- Ca₂MgCu₄Ga₃ (space group P4̄m2): DFT (PBEsol) volume 17.8 Å³ per atom
- Mg₆SnAl (space group P4/mmm): DFT-LDA volume 20.8 Å³ per atom
- TiPt₂Al₅ (space group I4/mmm): HSE06 hybrid DFT calculated band gap 0.00 eV
- Mn₂Co₃Pt₄Ni₃ (space group P2/m), +1.5% isotropic strain within the (001) plane: r2SCAN meta-GGA magnetic moment 1.42 μB per atom
- Co3Pd2Ge3 (space group P3m1): DFT-LDA formation energy -0.06 eV per atom
- MnS₂ (manganese disulphide) (space group Fmm2): EV93 magnetic moment 0.35 μB per atom
- InGa3Sb2As2 (space group P3m1), +3.6% uniaxial strain along [1-100], other dimensions held: DFT (PBEsol) energy relative to the unstrained cell 9.481 meV/atom, uniaxial stress, positive in tension 3.044 GPa
- Hf3Zr3PtSb2 (space group P-62m): DFT-LDA density of states within about 0.2 eV of the Fermi level 0.646 states/eV per atom